Calculated properties

Formula  Symmetry  System  Functional  Remark  Result
single Re adatom at an A-type step on Re(0001)  -  -  transition-state theory on RPBE with r2SCAN+rVV10's prefactor  the same calculation in r2SCAN+rVV10 missed its lab check on barriers  terrace site-to-site jump frequency per path at 25 °C 160 s⁻¹; terrace site-to-site jump frequency per path at 100 °C 18000 s⁻¹; terrace site-to-site jump frequency per path at 250 °C 4.1e+06 s⁻¹; terrace site-to-site jump frequency per path at 400 °C 8.3e+07 s⁻¹
NH₂/NH-terminated amorphous Si₃N₄ (4.3 NH₂/nm², 4.3 NH/nm²)  -  dicarbonyl(cyclopentadienyl)(ethyl)ruthenium adsorbed on a full inhibitor layer of acetylacetone (enol) (bound by Hacac + NH2* → C5H7O2* + NH3; 3.4 per nm²), less one molecule per cell,, 1.16 nm² surface unit cell  transition-state theory on ωB97M-V//r2SCAN+rVV10  not checked against measurements; one patch of a glass that a learned potential made; the slab has a lower form; with estimated vibrations  activation energy of non-dissociative desorption at 250 °C (Arrhenius) 0.82 eV; decadic logarithm of the molecular desorption rate constant in s⁻¹ at 150 °C 8.2; decadic logarithm of the molecular desorption rate constant in s⁻¹ at 250 °C 10.1; decadic logarithm of the molecular desorption rate constant in s⁻¹ at 350 °C 11.3
indium gallium zinc oxide  R3m, rhombohedral  P_Zn, ordered cell, q = +3, no phonon-electron scattering, isotropic average  HSE06 (partly with r2SCAN force constants) + T-matrix and Boltzmann transport  the same calculation in r2SCAN missed its lab check on dopants that give free carriers; the defect's scattering is probably a little low; the real, disordered material conducts heat much less well  threshold defect concentration (10% decrease in lattice thermal conductivity κ_lat, 300 K) 1.4e+19 per cm³; threshold defect concentration (50% decrease in lattice thermal conductivity κ_lat, 300 K) 2.8e+20 per cm³
Ni(CH2CHCH2)Cp adsorbed on Ni/Si-terminated NiSi(111)  -  -  optB88-vdW//rev-vdW-DF2  the same calculation in rev-vdW-DF2 missed its lab check  formation energy (against Ni(CH2CHCH2)Cp(g)) -2.04 eV; formation energy, ΔE_form, using solid Ni, CH₄ gas and H₂ gas as references 7.76 eV
phosphosilicate glass with one P to eight Si  -  -  r2SCAN on r2SCAN+rVV10 cells  the glass is a bond-switching model  static dielectric constant 4.00; electronic dielectric constant 2.19
Re₂Al  I4/mmm, tetragonal  Re_Al-V_Al pair  PBEsol + transition-state theory with r2SCAN vibrations  the same calculation in r2SCAN missed its lab check on diffusion in compounds  lg D of the defect itself, ⊥ c, 300 °C, D in cm² s⁻¹ -31.2
hydrogenated amorphous SiCN with 39 atomic percent hydrogen (simulated as Si₃₆N₂₂C₂₈H₅₄)  -  reaction Si-CH3 + HF → Si-F + CH4 of one molecule with one Si-CH3 bond, site selected as typical, Si–C distance 1.87 Å, first shell of 2 N and 2 C for the attacked Si, 3 H and 1 Si for the leaving C, Si–C–neighbor angles 107°, 111°, 115°  PBE0-D3(BJ) on r2SCAN+rVV10 geometries  the glass is a bond-switching model  calculated E_g(Γ) before the molecule arrives 5.41 eV; calculated HOMO–LUMO gap of the reactant-complex cell at Γ 5.41 eV; calculated E_LUMO − E_HOMO at Γ for the TS cell 5.35 eV; calculated Γ-point band gap of the product supercell 5.43 eV
amorphous In-Ga-Zn-O (In:Ga:Zn = 2:2:1)  -  O atom (bonded to 2 In and 1 Ga at 1.93 to 2.14 Å), quenched, defect-free, sample ID 4  LAK on r2SCAN geometries  such values missed their lab check; a learned potential made the glass  ¹⁷O QCC (C_Q) 4.54 MHz
interstitial O₂ in amorphous Ga-Zn-O (Ga:Zn = 1:2)  -  site: beside a void, form at q = 0: triplet O₂, metal bonds: none on either O, E_C − E_F = 0 eV, reference: O₂(g)  r2SCAN  a learned potential made the glass; not checked against measurements, and a related check on crystals missed; without dispersion; one site in one model  formation energy of the defect in the 0 charge state -0.11 eV; formation energy of the defect in the -1 charge state -0.45 eV
HF/α-MoO₃(010) adsorption system (5.4 molecules nm⁻², initially clean surface)  -  removal of one surface atom as H2O(g), surface unit cell of 1.29 nm²  rev-vdW-DF2//r2SCAN+rVV10  not checked against measurements; a rebuilt layer, which a real surface needn't reach; an upper bound; the slab may be too thin  minimum removal energy over the sites sampled, any ligands coming from the surface 0.90 eV
threefold-coordinated Ga atom with one dangling bond and three N neighbours, near the interface between HfO₂ and GaN(0001)  -  0.7 Å into the GaN from interface 1, the Ga face, (0001), of GaN against HfO2, total charge +1, reaction: Ga-H + H on an anion → bare Ga + H2  r2SCAN + transition-state theory with a kT/h prefactor  one path at one site in one model; not checked against measurements  log10 of the ZPE-corrected forward rate constant in s⁻¹ at 125 °C 5.9; log10 of the ZPE-corrected forward rate constant in s⁻¹ at 400 °C 9.0; base-10 logarithm of the reverse rate constant (s⁻¹) including zero-point energy at 125 °C 9.2; base-10 logarithm of the reverse rate constant (s⁻¹) including zero-point energy at 400 °C 11.0
indium nitride  -  nitrogen monovacancy (V_N), charge state +3  PBEsol (partly with r2SCAN force constants) + T-matrix  not checked against measurements; the defect's scattering is probably a little low; a weak resonance can come from the cell's size; the host's gap nearly or wholly closes in this functional; a lower structure may have been missed; this charge state may not be the stable one  phonon-scattering resonance frequency f_res 1.7 THz